First-principles data

Within PBEsol on HSE06 bands+SOC, electrons in LiNbO2 (P63/mmc) is found to have a drift mobility at 300 K (a) of 13 cm²/(V s) and a drift mobility at 300 K (c) of 1.8 cm²/(V s).
Holes in CuAu-I GaAlAs2 was studied in PBEsol on HSE06 bands+SOC, where its drift mobility at 300 K equals 260 cm²/(V s), its weighted mobility at 300 K equals 120 cm²/(V s), its diffusion coefficient at 300 K equals 6.7 cm²/s, its momentum relaxation time at 300 K equals 76 fs, its acoustic branches share of resistance to nearest 5 percent equals 20 and its conductivity mass at 300 K equals 0.51 m_e.
Conduction-band electrons in 1T-HfS2 was studied in PBEsol on HSE06 bands (remark: The power factor isn't converged with the carriers' mesh of wavevectors), where its drift mobility at 300 K (a) equals 42 cm²/(V s) and its drift mobility at 300 K (c) equals 11 cm²/(V s).
Within PBEsol on HSE06 bands, holes in h-BN (P63/mmc) is found to have a drift mobility at 300 K of 78 cm²/(V s), a weighted mobility at 300 K of 1600 cm²/(V s), a diffusion coefficient at 300 K of 2.0 cm²/s, a momentum relaxation time at 300 K of 73 fs, an acoustic branches share of resistance to nearest 5 percent of 35 and a conductivity mass at 300 K of 1.6 m_e.
Holes in hexagonal Y2O3 (P-3m1) was studied in PBEsol on HSE06 bands, where its drift mobility at 300 K (a) equals 18 cm²/(V s) and its drift mobility at 300 K (c) equals 35 cm²/(V s).
Holes in hexagonal ZnTe (P6_3mc) was studied in PBEsol on HSE06 bands+SOC, where its drift mobility at 300 K (a) equals 210 cm²/(V s) and its drift mobility at 300 K (c) equals 93 cm²/(V s).
Within PBEsol on HSE06 bands, conduction-band electrons in GeSi3 (P-4m2) is found to have a drift mobility at 300 K of 2100 cm²/(V s), a weighted mobility at 300 K of 460 cm²/(V s), a diffusion coefficient at 300 K of 54 cm²/s, a momentum relaxation time at 300 K of 450 fs, an acoustic branches share of resistance to nearest 5 percent of 45 and a conductivity mass at 300 K of 0.37 m_e.
Conduction-band electrons in Ga2Te5 (I4/m) was studied in PBEsol on HSE06 bands+SOC (remark: The mobility isn't shown to be converged with the carriers' mesh of wavevectors), where its drift mobility at 300 K (a) equals 280 cm²/(V s) and its drift mobility at 300 K (c) equals 380 cm²/(V s).
Conduction-band electrons in SnGe3O8 (Immm) was studied in PBEsol on HSE06 bands, where its drift mobility at 300 K (a) equals 400 cm²/(V s), its drift mobility at 300 K (b) equals 330 cm²/(V s) and its drift mobility at 300 K (c) equals 250 cm²/(V s).
Conduction-band electrons in stannite Cu2ZnGeS4 was studied in PBEsol on HSE06 bands+SOC, where its drift mobility at 300 K (a) equals 840 cm²/(V s) and its drift mobility at 300 K (c) equals 940 cm²/(V s).
Conduction-band electrons in CuAu-ordered InGaP2 was studied in PBEsol on HSE06 bands, where its drift mobility at 300 K equals 2900 cm²/(V s), its weighted mobility at 300 K equals 120 cm²/(V s), its diffusion coefficient at 300 K equals 75 cm²/s, its momentum relaxation time at 300 K equals 210 fs, its acoustic branches share of resistance to nearest 5 percent equals 5 and its conductivity mass at 300 K equals 0.13 m_e.
Holes in chalcopyrite AgAlS2 (I-42d) was studied in PBEsol on HSE06 bands+SOC (remark: At their thermal speed the carriers would travel less than 0.5 nm between collisions, so transport in bands, which the calculation assumes, doesn't hold), where its drift mobility at 300 K equals 5.2 cm²/(V s), its weighted mobility at 300 K equals 76 cm²/(V s), its diffusion coefficient at 300 K equals 0.13 cm²/s, its momentum relaxation time at 300 K equals 6.0 fs, its acoustic branches share of resistance to nearest 5 percent equals 5 and its conductivity mass at 300 K equals 2.0 m_e.
Conduction-band electrons in CdAs2 (I4_122) was studied in PBEsol on HSE06 bands+SOC, where its drift mobility at 300 K (a) equals 250 cm²/(V s) and its drift mobility at 300 K (c) equals 720 cm²/(V s).
Within PBEsol on HSE06 bands, conduction-band electrons in alpha-quartz SiO2 (P3_221) is found to have a drift mobility at 300 K (a) of 130 cm²/(V s) and a drift mobility at 300 K (c) of 150 cm²/(V s).
Electrons in wurtzite GaP (P63mc) was studied in PBEsol on HSE06 bands (remark: The mobility isn't shown to be converged with the carriers' mesh of wavevectors; Its two meshes differ by a factor of 1.5 or more, so the mobility and what follows from it may be far off), where its drift mobility at 300 K (a) equals 320 cm²/(V s) and its drift mobility at 300 K (c) equals 150 cm²/(V s).
Conduction-band electrons in chalcopyrite CuAlS2 was studied in PBEsol on HSE06 bands, where its drift mobility at 300 K equals 360 cm²/(V s), its weighted mobility at 300 K equals 150 cm²/(V s), its diffusion coefficient at 300 K equals 9.3 cm²/s, its momentum relaxation time at 300 K equals 75 fs, its acoustic branches share of resistance to nearest 5 percent equals 5 and its conductivity mass at 300 K equals 0.37 m_e.
Holes in wurtzite-derived Mg2PN3 was studied in PBEsol on HSE06 bands, where its drift mobility at 300 K (a) equals 31 cm²/(V s), its drift mobility at 300 K (b) equals 23 cm²/(V s) and its drift mobility at 300 K (c) equals 24 cm²/(V s).
Electrons in AgAlO2 (P63/mmc) was studied in PBEsol on HSE06 bands, where its drift mobility at 300 K (a) equals 70 cm²/(V s) and its drift mobility at 300 K (c) equals 210 cm²/(V s).